- MnSbTe₂I (No. 12): r2SCAN+rVV10 field gradient Vzz (Sb) -13.7 ×10²¹ V/m², field gradient's asymmetry (Sb) 0.10, quadrupole coupling size (Sb) 180 MHz, highest NQR line (Sb) 53.8 MHz, field gradient Vzz (I) -17.0 ×10²¹ V/m², field gradient's asymmetry (I) 0.39
- HgCsF₆ (No. 12): r²SCAN field gradient Vzz (Cs) -7.11 ×10²¹ V/m², field gradient's asymmetry (Cs) 0.26, quadrupole coupling size (Cs) 0.590 MHz, highest NQR line (Cs) 0.125 MHz
- TaAlBiO₆ (No. 149): r²SCAN field gradient Vzz (Bi) -5.64 ×10²¹ V/m², field gradient's asymmetry (Bi) 0.00, quadrupole coupling size (Bi) 57.6 MHz, highest NQR line (Bi) 9.60 MHz, field gradient Vzz (Al) 0.22 ×10²¹ V/m², field gradient's asymmetry (Al) 0.00
- AlAu₄ (No. 65): r²SCAN field gradient Vzz (Al) 1.00 ×10²¹ V/m², field gradient's asymmetry (Al) 0.00, quadrupole coupling size (Al) 3.56 MHz, highest NQR line (Al) 1.07 MHz
- Al₃ZnCa₄ (No. 25): r²SCAN field gradient Vzz (Zn) 7.43 ×10²¹ V/m², field gradient's asymmetry (Zn) 0.70, quadrupole coupling size (Zn) 21.9 MHz, highest NQR line (Zn) 6.09 MHz
- NH4InCl4 (I41/a): r2SCAN+rVV10 field gradient Vzz (Cl) 16.5 ×10²¹ V/m², field gradient's asymmetry (Cl) 0.10, quadrupole coupling size (Cl) 32.6 MHz, highest NQR line (Cl) 16.3 MHz
- HfPbLi₂F₈ (No. 82): r²SCAN field gradient Vzz (Pb) -3.01 ×10²¹ V/m², field gradient's asymmetry (Pb) 0.00, field gradient Vzz (Hf) 1.32 ×10²¹ V/m², field gradient's asymmetry (Hf) 0.00, quadrupole coupling size (Hf) 108 MHz, highest NQR line (Hf) 23.1 MHz
- demicheleite-(I) (BiSI) (Pnma): r2SCAN+rVV10 field gradient Vzz (Bi) -32.1 ×10²¹ V/m², field gradient's asymmetry (Bi) 0.25, quadrupole coupling size (Bi) 328 MHz, highest NQR line (Bi) 54.4 MHz, field gradient Vzz (S) -5.65 ×10²¹ V/m², field gradient's asymmetry (S) 0.71